Computed values

At the the study of doping limits (r²SCAN, against HSE06's band edges) level, CuPN2 in I-42d, no. 122 shows a n-type doping limit below the conduction-band bottom of 2.32 eV, a p-type doping limit above the valence-band top of -1.36 eV and a higher doping limit of 2.32 eV. At the the study of doping limits (r²SCAN, against HSE06's band edges) level, Ca3SiO in Pnma, no. 62 shows a n-type doping limit below the conduction-band bottom of -0.41 eV and a p-type doping limit above the valence-band top of -0.78 eV. At the the study of doping limits (r²SCAN, against HSE06's band edges) level, Ag2CdSiTe4 in Pc, no. 7 shows a n-type doping limit below the conduction-band bottom of 0.80 eV, a p-type doping limit above the valence-band top of 0.10 eV and a higher doping limit of 0.80 eV. At the the study of doping limits (r²SCAN+rVV10, against HSE06's band edges) level, Cd2ZnTe3 in Cc, no. 9 shows a n-type doping limit below the conduction-band bottom of -0.04 eV and a p-type doping limit above the valence-band top of -0.37 eV. At the the study of doping limits (r²SCAN, against HSE06's band edges) level, YZnPO in R-3m, no. 166 shows a n-type doping limit below the conduction-band bottom of 0.66 eV, a p-type doping limit above the valence-band top of -0.70 eV and a lower doping limit of -0.70 eV. According to the study of doping limits (r²SCAN+rVV10, against HSE06's band edges), Ag2MgSnTe4 in I-42m has a n-type doping limit below the conduction-band bottom of 0.28 eV and a p-type doping limit above the valence-band top of 0.15 eV. At the the study of doping limits (r²SCAN, against HSE06's band edges) level, Cu2InGaS4 in I-42m shows a n-type doping limit below the conduction-band bottom of 0.02 eV and a p-type doping limit above the valence-band top of -0.24 eV. According to the study of doping limits (r²SCAN, against HSE06's band edges), Nd2O3 in P-3m1 has a n-type doping limit below the conduction-band bottom of -0.19 eV and a p-type doping limit above the valence-band top of 1.09 eV. According to the study of doping limits (r²SCAN+rVV10, against HSE06's band edges), CaLa2Se4 in I-42d, no. 122 has a n-type doping limit below the conduction-band bottom of -0.07 eV and a p-type doping limit above the valence-band top of 1.29 eV. At the the study of doping limits (r²SCAN, against HSE06's band edges) level, Ag2CdSiS4 in Pmn21 shows a n-type doping limit below the conduction-band bottom of 0.87 eV, a p-type doping limit above the valence-band top of 0.15 eV and a lower doping limit of 0.15 eV. At the the study of doping limits (r²SCAN+rVV10, against HSE06's band edges) level, ZrSe2 in R-3m, no. 166 shows a n-type doping limit below the conduction-band bottom of -0.86 eV and a p-type doping limit above the valence-band top of 0.34 eV. According to the study of doping limits (r²SCAN, against HSE06's band edges), Dy3Au3Sb4 in I-43d, no. 220 has a n-type doping limit below the conduction-band bottom of -0.18 eV and a p-type doping limit above the valence-band top of -0.30 eV.